DFT results

beta-trisilicon tetranitride, +3% strain along the [0001] axis, no transverse cell relaxation; DFT (PBEsol); uniaxial stress (tension positive) 14.74 GPa
CuGaBr4 in C2/m, monoclinic, +1% strain along the [010] axis, no transverse cell relaxation; PBE+D3(BJ) (remark: doubtful); uniaxial stress (tension positive) 0.451 GPa